First-principles data

When an O dangling bond (backed by one Si) near the interface of amorphous SiO2 on monolayer MoS2 (0.8 Å into the amorphous SiO2 from interface 2) is calculated with r2SCAN+rVV10 (remark: one site in one model; includes a wider rearrangement of the stack; the same calculation in HSE06 missed its lab check), the +1/-1 transition energy above the valence-band top of single-layer MoS₂ is 0.51 eV. We ran HISS on interstitial oxygen near the interface between amorphous Al₂O₃ and monolayer MoS₂ (at a depth of 5.5 Å in amorphous Al₂O₃ from interface 1, bonded to 2 Al + 1 O for q = +1 and to 3 Al for q = -2) (remark: one site in one model; a metastable level in HSE06; its depth differs with its charge; the same calculation in HSE06 missed its lab check) and found that its 0/-1 transition energy above the valence-band top of single-layer MoS₂ is 1.30 eV. When an S vacancy with added F near the interface of amorphous HfO2 on monolayer MoS2 (1.5 Å into the monolayer MoS2 from interface 1) is calculated with r2SCAN+rVV10 (remark: one site in one model; the same calculation in HSE06 missed its lab check), the +1/0 transition energy above the valence-band top of single-layer MoS₂ is 1.16 eV.